Simulation summary

unimolecular decomposition of POF(g) to PF(g) and O(g) | B2GP-PLYP-D3(BJ)//ωB97X-D3(BJ) (remark: not checked against measurements) | BDE(0 K) 6.93 eV
dissociation of gaseous LaCl₃(OH₂) into LaCl₃ and H₂O | ωB97M-V//ωB97X-D3(BJ) (remark: not checked against measurements) | BDE(0 K) 1.01 eV
the gas-phase dissociation Ta(NtBu)Br → TaBr + NtBu | B2GP-PLYP-D3(BJ)//ωB97X-D3(BJ) (remark: not checked against measurements; includes a large, rough spin-orbit shift; a ground state's spin is unsure; spin-contaminated) | BDE(0 K) 6.37 eV
gas-phase dissociation SMe → H2CS + H, parent molecule: methanethiyl radical | PBE0-D3(BJ)//ωB97X-D3(BJ) (remark: not checked against measurements) | BDE(0 K) 2.33 eV
gas-phase dissociation Ru(CO)3(tBu-dad) → Ru(CO)3 + tBu-dad, tBu-dad: 1,4-di-tert-butyl-1,4-diazabutadiene | PBE0-D3(BJ)//ωB97X-D3(BJ) (remark: not checked against measurements) | BDE(0 K) 2.74 eV
unimolecular decomposition of MoH₂Cl₃(g) to MoH₂Cl₂(g) and Cl(g) | ωB97M-V//ωB97X-D3(BJ) (remark: not checked against measurements) | BDE(0 K) 3.22 eV
dissociation of gaseous SnF(NH₂) into SnF and NH₂ | r2SCAN-D4//ωB97X-D3(BJ) (remark: not checked against measurements) | BDE(0 K) 3.24 eV
gas-phase dissociation Ir(MeCp)(CO)2 → Ir(MeCp)(CO) + CO | r2SCAN-D4//ωB97X-D3(BJ) (remark: not checked against measurements; a ground state's spin is unsure) | BDE(0 K) 3.09 eV
gas-phase dissociation BiPh2 → BiPh + Ph | r2SCAN-D4//ωB97X-D3(BJ) (remark: not checked against measurements) | BDE(0 K) 2.05 eV
gas-phase dissociation PCl2(SMe) → PCl2 + SMe | r2SCAN-D4//ωB97X-D3(BJ) (remark: not checked against measurements) | BDE(0 K) 2.53 eV
dissociation of gaseous TaCl₄(OSiH₃) into TaCl₄ and SiH₃O | ωB97M-V//ωB97X-D3(BJ) (remark: not checked against measurements) | BDE(0 K) 4.62 eV
dissociation of gaseous W(CO)(PH₃) into W(PH₃) and CO | B2GP-PLYP-D3(BJ)//ωB97X-D3(BJ) (remark: not checked against measurements; a ground state's spin is unsure) | BDE(0 K) 2.03 eV
gas-phase dissociation Ir(MeCp)(C2H4) → Ir(MeCp) + C2H4 | PBE0-D3(BJ)//ωB97X-D3(BJ) (remark: not checked against measurements) | BDE(0 K) 3.12 eV
the gas-phase dissociation Mg(OH)(OiPr) → Mg(OH) + OiPr | CCSD(T)//ωB97X-D3(BJ) (remark: not checked against measurements) | BDE(0 K) 4.25 eV
gas-phase dissociation c-Si6H12 → H11Si6 (SMILES [SiH]1[SiH2][SiH2][SiH2][SiH2][SiH2]1) + H, parent molecule: cyclohexasilane | PBE0-D3(BJ)//ωB97X-D3(BJ) (remark: not checked against measurements) | BDE(0 K) 3.42 eV
gas-phase dissociation Mo(NtBu)H → Mo(NtBu) + H | PBE0-D3(BJ)//ωB97X-D3(BJ) (remark: not checked against measurements; a ground state's spin is unsure) | BDE(0 K) 3.18 eV